DFT results

Task: estimate the PBEsol ΔSCF on r2SCAN+rVV10 geometries result for a surface Ta atom (bonded to 5 N, and to 2 C of the adsorbate; 0.6 Å below the adsorbate-free surface's top heavy atom) beside intact adsorbed thiophene on clean cubic TaN(100) in a distorted geometry (coverage 0.65 per nm²) (remark: its lab check passed, but had no case like this; the thin slab distorts; the surface is metastable, as it has a lower form; the slab is probably too thin, so it may be 0.4 eV off; its calibration, in a metal, may not carry over).
Answer: Ta 4f7/2 core-level binding energy (CLBE, Fermi-level reference, aligned to one measured peak) 23.77 eV